DFT results

[BEEF-vdW] C6Al2Cl10N2S4 (P-1, No. 2), at 0.5 GPa (remark: doubtful): CBM effective mass = 2.03 m₀
[DFT-PBEsol] BiTiCa2Se6 (R-3, No. 148): mean atomic volume = 26.4 Å³ per atom
[PET-OMat-S (machine-learned potential)] Al4Ir3Co2 (Pmmm, No. 47) (remark: without LO-TO splitting): ω_max(Γ) = 391 cm⁻¹
[SevenNet-l3i5 (machine-learned potential)] ZrHgF6 (P-31c, No. 163): compression modulus = 10 GPa
[DFT (r2SCAN)] TaRuPb2O6 (P4/mmm, No. 123), (110) in-plane biaxial strain of +1%: unit-cell parameter a = 4.023 Å, cell parameter along the c axis = 8.102 Å, ρ_calc = 10.04 g/cm^3, average nearest-neighbor distance = 2.134 Å, minimum first-shell distance around Pb = 2.676 Å, longest Pb–neighbour distance in the first coordination sphere = 3.045 Å
[DFT-PBEsol] MoAu3Te4 (P-43m): net spin moment = 0.11 μB/atom
[B1WC] Rb2MnBr4 (Fmmm): net spin moment = 0.00 μB/atom
[r2SCAN+SOC] AlPtCuRu (F-43m, No. 216) (remark: doubtful): average DOS within approximately ±0.2 eV of the Fermi level = 0.830 states/eV per atom, highest spin magnetic moment among all atomic sites = 0.801 μ_B
[PBEsol+SOC] trirutile copper(II) tantalate: highest spin magnetic moment among all atomic sites = 0.608 μ_B, magnitude of the largest atomic orbital magnetic moment = 0.067 μ_B
[hybrid DFT (HSE06)] AgNiBa4O8 (Cmmm, No. 65), +2% uniaxial strain parallel to [100]: highest spin magnetic moment among all atomic sites = 0.141 μ_B
[DFT-PBEsol] Al2NiIr2MnSc2 (P-4m2, No. 115): compression modulus = 160 GPa
[hybrid DFT (HSE06)] AlSe (Pnnm): calculated band gap = 2.32 eV
[DFT-PBEsol] RhBaRbF6 (F-43m, No. 216) (remark: without LO-TO splitting): ω_max(Γ) = 542 cm⁻¹
[rVV10] Zr3TaSe8 (P2/m) (remark: doubtful): ΔE vs. R-3m order = 3.919 meV/atom
[DFT (LDA)] LT-PtTiGe, [001], [110] shear strain component = +1.2% (remark: doubtful): CBM effective mass = 0.53 m₀
[SCAN0] ZrHf2S3Se3 (Cm, No. 8): calculated band gap = 2.16 eV
[DFT-PBEsol] K2MgI4 (Cmmm): enthalpy of formation = -1.47 eV per atom
[PET-OMat-S (machine-learned potential)] Ta2Ir (I4/mmm): softest optical mode frequency at q = 0 (negative if unstable) = 94.34 cm⁻¹
[WC] AgCrRh2 (P4/mmm), on the lattice of MgCrRh2: average DOS within approximately ±0.2 eV of the Fermi level = 1.117 states/eV per atom, Fermi-surface average of vF = 1.955 10⁵ m/s, spin polarisation of the electronic states near the Fermi level = 50.88 %, highest spin magnetic moment among all atomic sites = 1.625 μ_B
[DFT (r2SCAN)] ZrV2N (Cmmm): softest optical mode frequency at q = 0 (negative if unstable) = 159.7 cm⁻¹
[MACE-MPA-0 (machine-learned potential)] SnPb3Se4 (Cmmm, No. 65): GH = 21.26 GPa, modulus of elasticity (Hill average) = 55.02 GPa, Poisson's ratio (Voigt–Reuss–Hill average) = 0.294, longitudinal wave velocity of the polycrystalline aggregate = 3.134 km/s, isotropic aggregate VS = 1.694 km/s, θD from the mean sound velocity = 182.0 K
[DFT-PBEsol] Cu2Hf2GeSiAs2 (P-4m2, No. 115) (remark: without LO-TO splitting): ω_max(Γ) = 297 cm⁻¹
[MACE-MPA-0 (machine-learned potential)] Al6PtCoNb4 (P-3m1, No. 164), (0001) in-plane biaxial strain of -2.4%: E_strained − E_unstrained = 18.32 meV/atom, avg. in-plane stress (+ = tension) = -8.232 GPa
[DFT (LDA)] MgPb5O6 (P4mm), at 3 GPa: calculated band gap = 1.03 eV